Calculated properties

MS2 gives AgInGeSe₄ [I4̄] (remark: doubtful) a hole mass (harmonic mean over directions) of 0.530 m_e.

DFT-r2SCAN gives NaBaLaBr6 [P3] (-1% biaxial strain in the (0001) plane) (remark: doubtful) a hole mass (harmonic mean over directions) of 0.895 m_e.

TASK predicts that Cd₂Mg₆S₅Te₃ [P3m1] (-0.5% (0001) biaxial strain) has a hole mass (harmonic mean over directions) of 0.416 m_e.

DFT-PBEsol predicts that Cd3Sn2SeTe4 [Cm] (on the lattice of Pb3Sn2SeTe4) (remark: doubtful: the gap is so narrow that the bands may be inverted) has a hole mass (harmonic mean over directions) of 0.285 m_e.

rev-vdW-DF2 gives GaAlSe₂ [P6̄m2] a hole mass (harmonic mean over directions) of 0.297 m_e, a shear modulus (Hill average) of 18.40 GPa, a Young's modulus (Hill average) of 45.81 GPa, an elastic constant C11 of 90.44 GPa and an elastic constant C12 of 24.40 GPa.

TASK predicts that wurtzite magnesium telluride has a hole mass (harmonic mean over directions) of 0.613 m_e.

DFT-PBEsol gives Ag₂UF₈ [I4/mmm] a hole mass (harmonic mean over directions) of 5.128 m_e, a shear modulus (Hill average) of 5.40 GPa, a Young's modulus (Hill average) of 15.37 GPa, an elastic constant C11 of 36.99 GPa and an elastic constant C12 of 20.90 GPa.

HLE17 predicts that MgGa₂HfO₆ [R3] (remark: doubtful) has a hole mass (harmonic mean over directions) of 2.551 m_e.

DFT (LDA) gives Cd₅OS₄ [I4̄m2] a hole mass (harmonic mean over directions) of 0.251 m_e.

DFT-PBEsol predicts that BaYSe2Cl [P4/mmm] has a hole mass (harmonic mean over directions) of 0.457 m_e, a shear modulus (Hill average) of 24.43 GPa, a Young's modulus (Hill average) of 62.98 GPa, an elastic constant C11 of 109.5 GPa and an elastic constant C12 of 24.65 GPa.

HSE06+D3 predicts that ZrSn2S4Se2 [Cm] (+2.4% uniaxial strain along [010]) (remark: doubtful) has a hole mass (harmonic mean over directions) of 0.460 m_e.

LMBJ predicts that Cs₂Se₅ [C2/m] (remark: doubtful) has a hole mass (harmonic mean over directions) of 0.932 m_e.

AK13 predicts that C20H8Se2 [P21/c] (remark: doubtful) has a hole mass (harmonic mean over directions) of 5.801 m_e.

DFT (LDA) predicts that Ge₂H₁₂B₂N₂ [P2₁/c] (at 1 GPa) has a hole mass (harmonic mean over directions) of 1.325 m_e.

DFT-r2SCAN predicts that Hf₂ZrNi₄As₄ [I4̄2m] (cell parameters taken from Hf₂ZrNi₄Sb₄) has a hole mass (harmonic mean over directions) of 0.380 m_e.

TASK gives InBiSe₂ [R3m] (+1% uniaxial deformation along [11̄00]) a hole mass (harmonic mean over directions) of 0.218 m_e.

DFT-r2SCAN gives SrTeWO₆ [P3] (remark: doubtful: two programs disagree under PBEsol) a hole mass (harmonic mean over directions) of 5.457 m_e.

DFT-r2SCAN gives CsCrTe2 [R3m] (-0.5% biaxial strain in the (0001) plane) a hole mass (harmonic mean over directions) of 0.681 m_e, a largest spin moment on one atom of 3.392 μB, an energy relative to the unstrained cell of 0.389 meV/atom and a mean in-plane stress, positive in tension of -0.353 GPa.

DFT-PBEsol predicts that orthorhombic lead(II) zirconate (remark: doubtful) has a hole mass (harmonic mean over directions) of 0.662 m_e.

r2SCAN+rVV10 gives Al₂B₄SbPAs₄ [Cm] a hole mass (harmonic mean over directions) of 0.244 m_e.

DFT-PBEsol predicts that AgTlGeF6 [F-43m] (on the lattice of NaTlGeF6) (remark: doubtful) has a hole mass (harmonic mean over directions) of 2.323 m_e.

DFT-PBEsol predicts that Zn2Sn2SiO8 [C2/m] (on the lattice of Cd2Sn2SiO8) (remark: doubtful) has a hole mass (harmonic mean over directions) of 7.875 m_e.

PBEsol+D3(BJ) predicts that Cs2N3Cl [P4/mbm] (remark: doubtful) has a hole mass (harmonic mean over directions) of 2.342 m_e.

TASK gives Ca₂BiI [R3̄m] (cell parameters taken from Sr₂BiI) a hole mass (harmonic mean over directions) of 0.616 m_e.

DFT (LDA) gives Ga4Al4Te3SeS4 [P3m1] (-4.5% uniaxial strain along [11-20]) (remark: doubtful) a hole mass (harmonic mean over directions) of 0.276 m_e.

PBEsol+D3(BJ) predicts that Zn4STe3 [P-43m] has a hole mass (harmonic mean over directions) of 0.217 m_e.

mBEEF gives C₈H₁₈N₂S₄ [C2/m] a hole mass (harmonic mean over directions) of 2.908 m_e.

DFT-r2SCAN gives Rb₈AgAuBr₆ [Immm] (cell parameters taken from Cs₈AgAuBr₆) a hole mass (harmonic mean over directions) of 3.298 m_e.

WC gives hexagonal La2O3 [P-3m1] (+3.6% shear strain between [0001] and [1-100]) (remark: doubtful) a hole mass (harmonic mean over directions) of 1.545 m_e.

DFT-r2SCAN gives Cs2Te3 [Cmc21] (+2% uniaxial strain along [100]) a hole mass (harmonic mean over directions) of 1.349 m_e, an energy relative to the unstrained cell of 0.822 meV/atom and a uniaxial stress, positive in tension of 0.294 GPa.

DFT-HSE06 predicts that Ag₃Cd₂PO₆ [C2/m] (remark: doubtful) has a hole mass (harmonic mean over directions) of 1.936 m_e.

DFT-r2SCAN predicts that Zn₃GeS₄ [Pmm2] has a hole mass (harmonic mean over directions) of 0.796 m_e.